Calculations on molybdenum sesquioxide (Mo2O3) (space group P-31c, No. 163) (temperature: 300) with DFT-HSE06 yield a share of the heat-carrying phonons' scattering that is by four-phonon collisions in HSE06 at 300 K of 9 % and a free path beyond which half of the heat is carried at 300 K by the Boltzmann equation in HSE06 of 31.1 nm.